DFT results

AM05 run on IrNiIn4 [P4/mmm] finished: formation energy = -0.13 eV per atom
N12 run on MgAl2GeN4 [I-42m] (remark: without LO-TO splitting) finished: highest zone-center phonon = 733 cm⁻¹
r2SCAN run on ScBaSiF [P4/nmm] (remark: without LO-TO splitting) finished: highest zone-center phonon = 318 cm⁻¹
PET-OMat-S (machine-learned potential) run on Li6S2Se [I4/mmm] finished: volume = 16.3 Å³ per atom
WC run on barium oxide [P63/m] (remark: doubtful: it includes the strain energy of another functional's geometry) finished: energy relative to the rocksalt structure = 119.4 meV/atom
r2SCAN run on Al2Ga2As2PSb [P2] finished: volume = 23.7 Å³ per atom
PBEsol+DMFT run on TiAl [Fd-3m] finished: largest lasting moment of a d shell in the paramagnet = 0.621 μB, largest instantaneous moment of a d shell = 1.769 μB, mass enhancement of the quasiparticles = 1.561
r2SCAN run on BaCu4As2 [Cmmm], at 10 GPa finished: lattice constant a = 3.979 Å, lattice constant b = 14.50 Å, lattice constant c = 4.003 Å, density = 7.786 g/cm³, mean distance to the nearest neighbour = 2.482 Å, shortest distance from Cu to its first shell of neighbours = 2.350 Å
r2SCAN run on GaInLi2Te4 [I-42m] finished: density = 4.695 g/cm³, mean distance to the nearest neighbour = 2.687 Å, lattice constant a = 6.199 Å, lattice constant c = 13.05 Å, mean distance from the Li site to its 4 nearest neighbours = 2.735 Å
SevenNet-l3i5 (machine-learned potential) run on GaAl3Ag4Zr4 [Imm2] finished: bulk modulus = 106 GPa
r2SCAN run on YMnRuGe2 [F222] finished: lattice constant a = 5.691 Å, lattice constant b = 5.692 Å, lattice constant c = 10.74 Å, density = 7.450 g/cm³, mean distance to the nearest neighbour = 2.592 Å, mean distance from Ru to its 4 nearest neighbours = 2.461 Å
HSE06 run on Zn3MgO2S2 [Pmm2] (remark: doubtful: the cell and its end members may not have kept one structure) finished: energy of mixing from Mg2OS and Zn2OS in the Pmmn structure = -40.02 meV/atom
r²SCAN+SOC run on GaPd2Mg6 [P-3m1] finished: volume = 18.0 Å³ per atom
HSEsol run on Mo2NiGa [F-43m] (remark: without LO-TO splitting) finished: highest zone-center phonon = 246 cm⁻¹
WC run on BaNiRhP2 [I-4m2] finished: density of states within about 0.2 eV of the Fermi level = 0.839 states/eV per atom
r2SCAN run on SnHgAg2S2Se2 [Fmm2], -1.2% (001) biaxial strain finished: longest distance from Hg to its first shell of neighbours = 2.666 Å, strain normal to the (001) plane = 1.727 %